DFT results

| Compound | Symmetry | System | Method | Remark | Result |
|---|---|---|---|---|---|
| wz-AlN with a cation-site La concentration of 16.7% | - | (0001) film, -3% epitaxial strain, one Al₄₀La₈N₄₈ SQS supercell | DFT (LDA) | the same calculation in r2SCAN+rVV10 missed its lab check | square of the thickness-mode electromechanical coupling factor k_t 2.2 % |
| amorphous In-Ga-Zn oxide (In:Ga:Zn = 1:3:6) | - | O atom (bonded to 2 Ga and 2 Zn; 3.25 Å from the defect) at an O vacancy holding two H (charge +2; as one H on metal and a hydroxyl; the missing O was bonded to 1 In, 1 Ga and 2 Zn; nearest metals Ga at 1.9 Å, Zn at 2.0 Å, Zn at 2.2 Å, In at 3.1 Å and Ga at 3.5 Å) | HSE06 on r2SCAN geometries | such values missed their lab check; a learned potential made the glass | C_Q (e²qQ/h) of ¹⁷O 2.82 MHz |
| monoclinic ZrO2 | P21/c | Al on Zr's site next to C on O's site, charge +3, at a 3-fold site of O, C1 symmetry, local vibrational mode: the 2nd highest of 3, mainly a stretch of O-C | PBEsol at r2SCAN's lattice | its lab check passed, but had no case like this | harmonic frequency ω 1276 cm⁻¹ |
| amorphous SiO2 with 4.1 OH per nm² | - | reaction O-H* + SiH3(NiPr2) → O-SiH2(NiPr2)* + H2 (SiH3(NiPr2) = (diisopropylamino)silane), 1.45 nm² cell, gas at 10 Pa | transition-state theory on optB88-vdW//r2SCAN+rVV10 | r2SCAN+rVV10 missed its lab check on sticking probabilities; one patch of a glass that a learned potential made; the adsorbed and transition states count from slightly different forms of the surface; the slab has a lower form; with estimated vibrations | log10 of the rate constant from the adsorbed state in s⁻¹ at 250 °C -3.1 |
| amorphous 1:3:2 indium-gallium-zinc oxide | - | metal atom (of those within 4 Å) whose 1s level changes most at an O vacancy (charge +2) | LAK ΔSCF on r2SCAN geometries | not checked against measurements; a learned potential made the glass; some sites include a lasting rearrangement of the glass | 1σ of the Ga 2p CLS (N = 7 sites with Ga as that atom) 0.16 eV |
| single H atom trapped in an O vacancy in low-density amorphous InGaZnO₄ (5.24 g cm⁻³) | - | - | DFT-HSE06 | a learned potential made the glass; not checked against measurements; the RPA puts such levels lower in energy; some of its traps are shallow in r2SCAN, and may ionise in a larger cell | σ of ε(+1/-1) over sites 0.24 eV; standard deviation over sites of the transition level ε(+1/-1), including any exothermic hop at each charge 0.24 eV |
| Si-Si scission by NH₃(aq) (Si model cluster: Si(SiH₃)₂(OH)-SiH₃) | - | with 3 extra water molecules treated explicitly, 1 mol L⁻¹ etchant, direct pathway involving no adduct | r2SCAN-D4/SMD//B3LYP-D4 | this method missed its lab check | maximum Gibbs energy rise from the reactants or any minimum to a later transition state at 25 °C 123.0 kJ mol⁻¹; log10 of the reaction rate per bond in 1/s from the Eyring equation at 25 °C with 1 M etchant -8.8 |
| bond-breaking step MoOI₃* → MoOI₂* + I* on silicon-precovered molybdenum (110), 14.3 Si nm⁻² | - | A = 1.12 nm² | rev-vdW-DF2 | - | Mo-I bond length in the transition state (breaking bond) 3.31 Å; absolute value of the transition-state imaginary frequency, frozen slab 32 cm⁻¹; net charge on the adsorbate at the saddle point (Bader partitioning) -1.84 e; ΔE_ZPE‡ for the forward reaction 0.00 eV |